First-principles data

TaN, slab cut parallel to the (10$\bar{1}$0) plane, about 8 Å thick, with Zr for the outermost Ta / DFT-PBEsol / work function Φ 3.60 eV
Sn$_{2}$Sb$_{2}$Te$_{5}$ (space group Cm), (010) face, 9.3 Å film / DFT-PBEsol / work function Φ 4.51 eV